DFT (r2SCAN) predicts that Ba2GaTe4 in P21/m has a crystal density of 5.419 g cm⁻³, a nearest-neighbor distance averaged over all atoms of 2.882 Å, an a-axis length of 8.175 Å, a lattice constant b of 6.792 Å, a unit-cell edge length c of 9.891 Å and an interaxial angle β in the conventional cell of 107.5 degrees. DFT (r2SCAN) predicts that AuBiTe2 in R-3m has a crystal density of 9.586 g cm⁻³, a nearest-neighbor distance averaged over all atoms of 3.012 Å, an a-axis length of 4.356 Å, a unit-cell edge length c of 20.91 Å and an Au-site bond length averaged over the 6 nearest neighbours of 2.961 Å. hybrid DFT (HSE06) predicts that Hg3NBr3 in Pm has a crystal density of 7.293 g cm⁻³, a nearest-neighbor distance averaged over all atoms of 2.388 Å, an a-axis length of 6.834 Å, a lattice constant b of 4.066 Å, a unit-cell edge length c of 7.013 Å and an interaxial angle β in the conventional cell of 91.56 degrees. DFT (PBEsol) predicts that Li3WO3F3 in R3 has a crystal density of 4.997 g cm⁻³, a nearest-neighbor distance averaged over all atoms of 1.913 Å, an a-axis length of 5.064 Å, a unit-cell edge length c of 13.90 Å and a Li-site bond length averaged over the 6 nearest neighbours of 2.087 Å. DFT (r2SCAN) predicts that TiAuAl in F-43m has a crystal density of 8.082 g cm⁻³, a nearest-neighbor distance averaged over all atoms of 2.627 Å, an a-axis length of 6.068 Å and a Ti-site bond length averaged over the 4 nearest neighbours of 2.627 Å. DFT (r2SCAN) predicts that ordered PtSi0.5Ge1.5 in P3m1 has a crystal density of 8.225 g cm⁻³, a nearest-neighbor distance averaged over all atoms of 2.385 Å, an a-axis length of 3.878 Å, a unit-cell edge length c of 9.860 Å and a Pt-site bond length averaged over the 4 nearest neighbours of 2.408 Å. DFT (r2SCAN) gives HfNb2N in P4/nmm a crystal density of 10.41 g cm⁻³, a nearest-neighbor distance averaged over all atoms of 2.327 Å, an a-axis length of 3.277 Å, a unit-cell edge length c of 11.24 Å and an average Nb-site bond length (first coordination sphere) of 2.753 Å. DFT (PBEsol) gives TiIrCu in Cmcm a crystal density of 12.24 g cm⁻³, a nearest-neighbor distance averaged over all atoms of 2.597 Å, an a-axis length of 2.973 Å, a lattice constant b of 13.12 Å, a unit-cell edge length c of 4.225 Å and an Ir-site bond length averaged over the 10 nearest neighbours of 2.674 Å. DFT (r2SCAN) gives CaPbN2 in I-42d a crystal density of 6.588 g cm⁻³, a nearest-neighbor distance averaged over all atoms of 2.240 Å, an a-axis length of 5.743 Å, a unit-cell edge length c of 8.415 Å and a Pb-site bond length averaged over the 4 nearest neighbours of 2.191 Å. DFT (r2SCAN) predicts that Ir3PtAl4 in Pmmm has a crystal density of 13.33 g cm⁻³, a nearest-neighbor distance averaged over all atoms of 2.601 Å, an a-axis length of 3.275 Å, a lattice constant b of 4.089 Å, a unit-cell edge length c of 8.184 Å and an average Ir-site bond length (first coordination sphere) of 2.750 Å. HSE06+D3 gives YAlSe3 in R3m a crystal density of 4.732 g cm⁻³, a nearest-neighbor distance averaged over all atoms of 2.639 Å, an a-axis length of 3.868 Å, a unit-cell edge length c of 28.66 Å and an Y-site bond length averaged over the 6 nearest neighbours of 2.832 Å. DFT (r2SCAN) gives PdPtAgGa in I4/mmm a crystal density of 13.00 g cm⁻³, a nearest-neighbor distance averaged over all atoms of 2.657 Å, an a-axis length of 4.126 Å, a unit-cell edge length c of 14.38 Å, a mean nearest-neighbour (NN) distance of platinum for a coordination number of 13 of 2.828 Å and a mean nearest-neighbour (NN) distance of palladium for a coordination number of 13 of 2.826 Å. DFT (PBEsol) gives CsZn4P3 in R-3m a crystal density of 4.912 g cm⁻³, a nearest-neighbor distance averaged over all atoms of 2.507 Å, an a-axis length of 4.004 Å, a unit-cell edge length c of 35.60 Å and a Cs-site bond length averaged over the 18 nearest neighbours of 3.777 Å. DFT (PBEsol) predicts that Ba2SrPd6Sn3 in C2/m has a crystal density of 7.653 g cm⁻³, a nearest-neighbor distance averaged over all atoms of 2.805 Å, an a-axis length of 7.953 Å, a lattice constant b of 13.80 Å, a unit-cell edge length c of 5.983 Å and an interaxial angle β in the conventional cell of 116.2 degrees. hybrid DFT (HSE06) predicts that Mg6TiO8 in Fm-3m (-1.5% uniaxial strain parallel to [001]) has a crystal density of 3.600 g cm⁻³, a nearest-neighbor distance averaged over all atoms of 2.014 Å, a smallest first-neighbour distance of oxygen of 1.935 Å, a longest O–X distance (X = first-shell neighbor) of 2.121 Å and an average strain perpendicular to the loading direction of 0.416 %. DFT (r2SCAN) gives ZrTiAl2 in P4/mmm a crystal density of 4.532 g cm⁻³, a nearest-neighbor distance averaged over all atoms of 2.914 Å and a mean nearest-neighbour (NN) distance of zirconium for a coordination number of 12 of 2.924 Å.